Calculated properties

- reaction ZrCpCl3* → ZrCl3* + (Cp)* on Al-terminated D023-ZrAl3(110): optB88-vdW//rev-vdW-DF2 (remark: this method puts whole depositions too far uphill) reaction energy with each species adsorbed separately 0.50 eV
- α-cristobalite SiO₂(101) slab with 4.9 single Si–OH groups per square nanometer of surface, reaction O-Pd(acac)* + HCOOH → O-Pd(O2CH)* + Hacac (co-reactant's ligand exchange; following O-H* + Pd(acac)2 → O-Pd(acac)* + Hacac; the grafted Pd is bonded to one O and one OH of the surface), 1.63 nm² supercell: r2SCAN+rVV10 (remark: this method missed its lab check on barriers) E_act (adsorbed reactants → TS) 1.33 eV, TS energy relative to isolated reactants 0.39 eV, ΔE‡_rev (adsorbed products → TS) 0.00 eV
- initially uncovered monoclinic-phase WO₃ (001) facet following adsorption of 5.5 HF per square nanometre, 1.08 nm² surface cell: r2SCAN+rVV10 (remark: from a provisional projection) average H–O ICOHP of added H bonded to 1 O -8.40 eV, mean H-O bond order (ICOBI) for added H bonded to 1 O 0.65
- TiBr₂* → TiBr* + Br* on the Si/Ti-terminated C54-TiSi₂(131) surface (lattice parameters a < b < c): RPBE//rev-vdW-DF2 (remark: the saddle has no imaginary mode on a rigid slab) forward activation barrier from the adsorbed reactant 0.97 eV
- ScAl₃ (Pm-3m, #221), L1₂ structure, shear on (110) along [001], all other stresses relaxed: DFT (r2SCAN) strain perpendicular to the slip plane at a shear strain of 1.4% 0.0 %, strain perpendicular to the slip plane at a shear strain of 3.5% 0.1 %, strain perpendicular to the slip plane at a shear strain of 7% 0.2 %, strain perpendicular to the slip plane at a shear strain of 10.5% 0.4 %, strain perpendicular to the slip plane at a shear strain of 14% 0.9 %, strain perpendicular to the slip plane at a shear strain of 17.5% 1.5 %
- non-crystalline In–Ga–Zn oxide with [In]:[Ga]:[Zn] = 1:3:6, Ga atom (neighbours O at 1.83, 1.85 and 1.85 Å; H at 1.58 Å; nearest metal Zn at 2.95 Å; 1.58 Å from the defect) at interstitial H (charge -1; as H on metal; nearest metals Ga at 1.6 Å, Ga at 2.0 Å, Ga at 2.9 Å, In at 3.0 Å and Zn at 3.3 Å): r2SCAN ΔSCF (remark: not checked against measurements; a learned potential made the glass; usually not the lowest form at this charge; without the cell's charged background, about 0.2 eV higher per unit of positive charge) core-electron binding energy shift ΔCEBE of Ga 2p from the Ga mean in the defect-free film -0.40 eV
- AlN, layered hexagonal, buckling suppressed by constraint, cation-site dopants Be (12.5%) and Zr (12.5%), zero pressure, one Al₃₆Be₆Zr₆N₄₈ SQS: r2SCAN+rVV10 (remark: not checked against measurements) energy relative to the wurtzite-type (B4) structure 172.7 meV per formula unit
- interstitial O atom close to the interface of a-Al₂O₃ with bixbyite-type In₂O₃(001), 0.0 Å into the amorphous Al2O3 from interface 2, bonded to 2 Al + 1 O at charge +2, bonded to 4 In at charge -2: hybrid DFT (HSE06) (remark: one site in one model; one charge is only metastable; its depth differs with its charge; this method missed its lab check; includes rebonding) vertical level above valence band of bixbyite In2O3 (charge -1 to 0) 0.48 eV, E_relax after vertical transition (-1 → 0) 2.67 eV, configuration coordinate displacement ΔQ for the 0/-1 transition 17.1 amu^½ Å
- (Ba, Nb)-codoped t-ZrO₂ (P42/nmc) with dopants on 6.25% and 12.5% of cation sites, respectively, zero pressure, one Zr₂₆Nb₄Ba₂O₆₄ SQS: r2SCAN+rVV10 (remark: this method missed its lab check; the tetragonal cell is distorted, and is tetragonal only on average; the cell is held, and may deform if free) orientationally averaged static dielectric constant, clamped cell 36.8, lowest principal static dielectric constant at constant strain 20.1, middle principal static relative permittivity at fixed strain 40.0, maximum principal static dielectric constant, strain-clamped 50.3
- silicon-doped diamond (Fd-3m, 0.781% of C sites substituted, 1.4×10²¹ cm⁻³), periodic dopants in the neutral charge state, lattice vectors of the r2SCAN-relaxed undoped host, spin-orbit effects omitted: HSE06 on r2SCAN geometries (remark: not checked against measurements) M_rms·V_cell for dopant scattering of electrons (q = 0.88 Å⁻¹, states 0.00 eV from Ec) 28 eV Å³
- Ti-alloyed polar Pca2₁ ZrO₂ with Ti on 12.5% of cation sites, Zr₂₈Ti₄O₆₄ SQS supercell, one configuration, matched to the polar phase's (001) plane at -2% biaxial strain, own lowest-energy orientation: DFT (LDA) (remark: not checked against measurements) ΔE vs. polar Pca21 film -21.2 meV per formula unit
- thermal ALD of Mo2N on Mo/N-terminated β-Mo2N(001) from Mo((CH3)3CN)2(N(CH3)2)2, then NH3, doses: 10 Pa for 2 s then 100 Pa for 10 s, with 5 s purges: a mean-field microkinetic model on rev-vdW-DF2 (worse than guessing on published processes) (remark: this model missed its lab check; the model lacks some of a nitride's states, so a lack of growth may be false; the model has no sink for the precursor's carbon, so any that stays limits growth; saturation is unsure, as dense layers rebuild the surface; self-limited growth, off the film's composition, with solid C favoured) net Mo GPC at 400 °C 0.17 atoms/nm², net N GPC at 400 °C 0.17 atoms/nm²
- inward N diffusion at stepped Ir(211), adsorbed nitrogen at 5.5 atoms per nm² (4 per cell), only the most loosely bound atom leaving the adlayer, from its most favorable surface site to its most favorable site at most 2.15 Å below the surface: r2SCAN+rVV10 on rescaled rev-vdW-DF2 geometries (remark: not checked against measurements; metastable, as a structure with two adatoms bonded lies lower) overall classical barrier height (ZPE excluded) 2.13 eV
- Ti₂N (P4₂/mnm, #136), bound Cl–vacancy pair, with the vacancy on the N site,, Cl coordinated by 6 Ti: DFT (r2SCAN) d_min(Cl-Ti) 2.22 Å, distance from Cl to the nearest ideal N lattice site (vacant) 0.00 Å
- non-crystalline In–Ga–Zn oxide with [In]:[Ga]:[Zn] = 4:2:3, O atom (bonded to 2 In and 1 Ga; to 1 In, 1 Ga and 1 Zn without the defect; 3.29 Å from the defect) at an O vacancy (charge +2; the missing O was bonded to 1 In, 1 Ga and 1 Zn; nearest metals In at 2.3 Å, Zn at 2.7 Å, Zn at 2.7 Å, Ga at 3.2 Å and Ga at 3.4 Å): HSE06 on r2SCAN geometries (remark: such values missed their lab check; a learned potential made the glass; includes a lasting rearrangement of the glass) C_Q(¹⁷O) 5.63 MHz
- hydrogenated amorphous carbon (a-C:H) with 36% H (modelled as C96H54), reaction C-C + HBr → C-Br + H-C of one molecule with one C-C bond, at one 1.58 Å bond picked as typical, with the attacked C bonded to 2 H and 2 C, and the leaving C to 1 H and 3 C at angles of 101°, 106° and 113° to the bond: PBE0-D3(BJ) on r2SCAN+rVV10 geometries (remark: the same calculation in r2SCAN+rVV10 missed its lab check on reaction energies; the glass is a bond-switching model) E(product) − E(empty glass) − E(free molecule) -0.08 eV